Computed values

adsorbate-free buckled-dimer Si(100)-p(2×2) surface, one impact of a neutral 75 eV Ar atom, θ<sub>i</sub> = 0° from the normal, aim point 0.1 Å off the topmost Si, impact parameter b = 0.10 Å (top Si) and 1.82 Å (Si, 1.4 Å deep), T<sub>slab</sub> = 0 K | r2SCAN+rVV10 on r2SCAN geometries (remark: not checked against measurements; one trajectory, not a mean) | E(relaxed slab) + E(departed species at rest) − E(initial slab) − E(free projectile): 8.80 eV
an O vacancy with added S near the interface of amorphous SiO2 on amorphous InGaZnO4 (model 2), 0.5 Å into the amorphous InGaZnO4 from interface 2 | HSE06 (remark: one site in one model; not checked against measurements) | energy released on binding a free S atom, with the defect in charge state +1 both before and after: 3.20 eV | energy released on binding a free S atom, with the defect in charge state 0 both before and after: 4.34 eV
(100) surface of copper carrying 1.0 I per nm² on the terrace, etch step *CuI + *I → CuI2(g) (the Cu is an adatom, and takes I from the terrace), A = 1.01 nm² per surface cell | r2SCAN+rVV10 (remark: the open-shell product is less sure) | ZPE correction to the reaction energy toward the non-interacting products: -0.01 eV
a-InGaZnO<sub>4</sub> obtained at a quenching rate of 270 K ps⁻¹, Zn atom (bonded to 5 O; 3.87 Å from the defect) at an O vacancy holding one H (charge +1; as H on metal; the missing O was bonded to 2 In and 1 Ga; nearest metals Ga at 1.9 Å, In at 2.1 Å, In at 2.5 Å, Ga at 3.5 Å and In at 3.5 Å) | r2SCAN (remark: such values missed their lab check; a learned potential made the glass) | ⁶⁷Zn quadrupole coupling constant (C_Q): 25.1 MHz | electric-field-gradient (EFG) asymmetry η: 0.48
CH<sub>3</sub>C(CH<sub>2</sub>)OH adsorbed on the Ni(111) surface | detailed balance with unit sticking on rev-vdW-DF2 (remark: this method missed its lab check on binding energies) | log10(k<sub>des</sub>/s⁻¹) at 200 °C: 5.6 | log10(k<sub>des</sub>/s⁻¹) at 300 °C: 7.7 | log10(k<sub>des</sub>/s⁻¹) at 400 °C: 9.1
clean Mo(110) surface, C atom (bonded to 2 H, C and Ga, and to Mo of the surface; one of 2 alike) of intact adsorbed GaEt3, adsorbate coverage of 0.89 per nm² | r2SCAN ΔSCF on r2SCAN+rVV10 geometries (remark: not checked against measurements; at best metastable, as a reacted form is lower) | core-level C 1s binding-energy shift (relative to C bonded to 2 H, C and Ga in gaseous GaEt3, after adding the adsorbate-free surface's work function): -1.13 eV | initial-state part of the C 1s shift (relative to C bonded to 2 H, C and Ga in gaseous GaEt3, after adding the adsorbate-free surface's work function): 1.61 eV | final-state (screening) part of the C 1s shift (relative to C bonded to 2 H, C and Ga in gaseous GaEt3, after adding the adsorbate-free surface's work function): -2.74 eV
clean Ru(0001) surface, F atom (bonded to W; F-W 1.88 Å) of intact adsorbed WF6, adsorbate coverage of 0.99 per nm² | PBEsol ΔSCF on r2SCAN+rVV10 geometries (remark: not checked against measurements) | F 1s XPS chemical shift referenced to F bonded to W in the free WF<sub>6</sub> molecule after addition of the adsorbate-free surface's work function: -4.71 eV
amorphous SiO<sub>2</sub> with 4.1×10¹⁴ OH/cm², tetrakis(ethylmethylamido)hafnium adsorbed on a full inhibitor layer of trimethoxy(propyl)silane (bound by Si(nPr)(OMe)3 + H* → SiC5H13O2* + CH4O; 2.8 per nm²), less one molecule per cell,, supercell area 1.45 nm², p<sub>gas</sub> = 10 Pa | transition-state theory on ωB97M-V//r2SCAN+rVV10 (remark: not checked against measurements; crowded by its periodic images; one patch of a glass that a learned potential made; the slab has a lower form; with estimated vibrations) | log₁₀ of the equilibrium fractional surface coverage of the undissociated molecule at 250 °C, reactions excluded: -4.5
gaseous Ga(SiMe3)Cl2, name: dichloro(trimethylsilyl)gallium | binary-encounter-Bethe (BEB) theory on Hartree-Fock orbitals with an ωB97M-V threshold (remark: not checked against measurements) | 70 eV total electron ionisation (EI) cross-section: 20.4 Å² | 100 eV total electron ionisation (EI) cross-section: 19.7 Å² | 200 eV total electron ionisation (EI) cross-section: 15.4 Å² | 500 eV total electron ionisation (EI) cross-section: 9.09 Å² | 1000 eV total electron ionisation (EI) cross-section: 5.55 Å²
hydroxylated monoclinic ZrO2(-111), with 4.5 bridging OH per nm², O atom (bonded to H and C, and to Zr of the surface; donating an H bond to O) of intact adsorbed HCOOH, coverage 0.75 per nm² | r2SCAN ΔSCF on r2SCAN+rVV10 geometries (remark: its lab check passed, but had no case like this; at best metastable, as a reacted form is lower; a bond of the surface opens) | O 1s core ionization energy (relative to the vacuum level of the surface with no adsorbate, calibrated using one experimental peak): 537.29 eV | O 1s core-level shift with respect to the substrate line: 2.63 eV | initial-state component of the O 1s binding energy shift with respect to the substrate line: 1.17 eV | final-state term of ΔE<sub>B</sub>(O 1s) relative to the substrate peak: 1.46 eV
initially bare amorphous HfO2, after replacing 7.5 O per nm² by 2 F each, 1.20 nm² cell | r2SCAN+rVV10 (remark: a rebuilt layer, which a real surface needn't reach; one patch of a glass that a learned potential made; the slab may be too thin) | mean QTAIM (Bader) atomic charge in the starting surface, surface Hf subsequently bonded to 1 added F: 2.70 e | ⟨q<sub>Bader</sub>⟩ after modification, surface Hf coordinated by 1 added F: 2.72 e | d<sub>bb</sub>(Hf–O), mean over intact back bonds, before modification, surface Hf bonded to 1 added F: 2.145 angstrom | post-modification average Hf–O back-bond distance (unbroken bonds) at surface Hf sites with 1 added F: 2.118 angstrom
bond-breaking step SiH<sub>4</sub>* → SiH<sub>3</sub>* + H* on chlorine-precovered rhodium (111), 4.0 Cl nm⁻², lateral cell area: 1.01 nm² | r2SCAN+rVV10//rev-vdW-DF2 (remark: the same calculation in rev-vdW-DF2 missed its lab check on clean surfaces' barriers; an adsorbed state may be short-lived; it may split as it lands; no saddle was found on the path; the slab's lower magnetic state isn't used; further bonds break past the saddle) | ΔE<sub>max</sub> of the proposed path vs. adsorbed reactant: 0.09 eV
hydroxylated α-Al<sub>2</sub>O<sub>3</sub>(0001) termination with 15.3 μ-OH/nm², Ti atom (bonded to 4 O, and to O of the surface) of intact adsorbed Ti(OiPr)4, adsorbate coverage of 0.73 per nm² | PBEsol ΔSCF on r2SCAN+rVV10 geometries (remark: not checked against measurements; less sure, as electrons probably drifted into a level that the hole pulls down; less sure for a transition metal in a compound) | core-level Ti 2p3/2 binding-energy shift (relative to Ti bonded to 4 O in gaseous Ti(OiPr)4): -0.33 eV
t-phase ZrO<sub>2</sub> (P42/nmc) with 6.25% Lu (cation-site basis) and 1.56% compensating O vacancies (O-site basis), on a (001) polar-phase template at 0% epitaxial strain, in its own energetically favored orientation, one Zr<sub>30</sub>Lu<sub>2</sub>O<sub>63</sub> quasirandom configuration | PBEsol (remark: not checked against measurements) | ⟨ε<sub>∞</sub>⟩: 5.46
reaction cyclo[CCCHCHCH]* → CHCHCHCC* on Ni-terminated δ-Ni2Si(100) (axes b < a < c) | optB88-vdW//rev-vdW-DF2 (remark: not checked against measurements) | reaction energy with each species adsorbed separately: 0.82 eV
(10-10) face of beta-Si<sub>3</sub>N<sub>4</sub> carrying 4.5 NH<sub>2</sub> sites and 4.5 NH sites per nm², band of the symmetric N-H stretch of hydrogen-bonded NH2 bonded to Si (6 modes per cell), A<sub>cell</sub> = 1.3 nm² | PBEsol (remark: such values missed their lab check in r2SCAN+rVV10) | intensity-weighted mean harmonic frequency: 3260 cm-1
bare W(110), MoCl5 adsorbed on a full inhibitor layer of (dimethylamino)trimethylsilane (bound by SiMe3(NMe2) → SiC5H14N* + ½ H2; 2.0 per nm²), 1.48 nm² cell, gas at 10 Pa | transition-state theory on r2SCAN+rVV10 (remark: not checked against measurements; the inhibitors move aside, over an unknown barrier; with estimated vibrations) | log₁₀ of the equilibrium fractional surface coverage of the undissociated molecule at 400 °C, reactions excluded: 0.0
O vacancy with 2 neighboring O replaced by 2 N, near the a-HfO<sub>2</sub>/a-In<sub>2</sub>O<sub>3</sub> interface, at a depth of 5.4 Å in amorphous HfO<sub>2</sub> from interface 1 | HSE06 (remark: one site in one model) | spin-only total magnetic moment of the supercell, charge state +2: 0.00 μ_B
bixbyite In2O3 (Ia-3), vacancy of In, on the In site with 6 O neighbours at a mean 2.18 Å, net spin 1 μB at charge -2 and 0 μB at charge -3, in a metastable form at charge -2 | HISS (remark: one charge is never the lowest (negative U)) | offset ΔQ of the potential energy curve minima for charge states -2 and -3: 3.10 amu^½ Å | maximum atomic displacement between charge states -2 and -3: 0.18 angstrom
CoSi2 (Fm-3m), Ni on Co's site | r2SCAN | q<sub>Bader</sub>(Ni): -1.14 e | μ(Ni): 0.0 μ_B | relaxation volume: 0.7 Å³ | nearest Ni–Si separation: 2.33 angstrom
bare (100) face of TiN, O atom (bonded to H and C, and to Ti of the surface; donating an H bond to N) of intact adsorbed BuOH, adsorbate coverage of 0.86 per nm² | r2SCAN ΔSCF on r2SCAN+rVV10 geometries (remark: its lab check passed, but had no case like this; the hole is probably overscreened in this small cell) | E<sub>B</sub>(O 1s) (E<sub>F</sub> = 0, calibrated to one experimental line): 534.31 eV
sinoite (disilicon dinitride oxide), F<sub>O</sub>–V<sub>Si</sub> complex, charge -1, spin 1, about C1 symmetry, nucleus: N with 2 Si at 1.64 to 1.65 Å, 3.1 Å from the atom with the most spin | r2SCAN on HSE06 geometries | C<sub>Q</sub>(¹⁴N): -1.91 MHz | atomic spin population (Voronoi partitioning): 0.200 electrons
one Cl atom replacing one O atom in amorphous In-Zn oxide (In:Zn atomic ratio 1:1), charge +1, as a chloride ion, with Cl bonded to In at 2.49 Å, In at 2.54 Å, In at 2.61 Å | r2SCAN (remark: a learned potential made the glass) | highest harmonic vibrational frequency of the defect atoms (host fixed): 316 cm-1 | Bader charge on that Cl atom: -0.65 e
interstitial H in amorphous In-Ga-Zn oxide (In:Ga:Zn = 1:3:6), mean over 6 sites with 1 In + 2 Zn around the hydroxyl's O | HSE06 (remark: a learned potential made the glass; not checked against measurements) | E<sub>a</sub>,min (single proton hop to another O, q = +1): 0.72 eV
O-covered RhAl(110) surface with Al/Rh termination (atomic O adlayer), lateral cell area: 1.01 nm² | rev-vdW-DF2 (remark: the surface itself rearranges) | φ (coverage 8.9 nm⁻²): 5.78 eV | average QTAIM (Bader) charge per adsorbate at 8.9 nm⁻²: -1.48 e | φ (coverage 9.9 nm⁻²): 5.71 eV | average QTAIM (Bader) charge per adsorbate at 9.9 nm⁻²: -1.50 e | φ (coverage 11.9 nm⁻²): 5.26 eV | average QTAIM (Bader) charge per adsorbate at 11.9 nm⁻²: -1.48 e
iridium (No. 225), substitutional Co (Ir site) at the 1/2⟨110⟩ dislocation of edge character, b = 1/2⟨110⟩, ξ ∥ ⟨112⟩, (111) glide plane, defect repeated periodically every 9.4 Å along the line | RPBE on PBEsol geometries (remark: the same calculation in r2SCAN missed its lab check in other metals) | defect–dislocation interaction energy, with attraction counted as positive: 0.40 eV
amorphous In-Ga-Zn-O (In:Ga:Zn = 1:3:2), O atom (bonded to 1 In and 2 Ga; 2.93 Å from the defect) at interstitial H (charge +1; as a hydroxyl; nearest metals Ga at 2.4 Å, Zn at 2.5 Å, Ga at 2.9 Å, In at 3.0 Å and In at 3.0 Å) | LAK on r2SCAN geometries (remark: such values missed their lab check; a learned potential made the glass) | ¹⁷O quadrupolar coupling constant C_Q: 5.31 MHz
S substituting for Ti at the (113) twin boundary in C54 TiSi2, 1.4 solute atoms per nm², with a the shortest axis and c the longest | PBEsol + Landauer transport (remark: the same calculation in r2SCAN missed its lab check on pure metals' clean boundaries; may not be converged) | additional specific resistance due to the solute: 0.51 fΩ m² | specific resistance: 2.17 fΩ m² | R̄: 56.6 % | Landauer conductance per unit area: 0.2608 ×10¹⁵ S/m²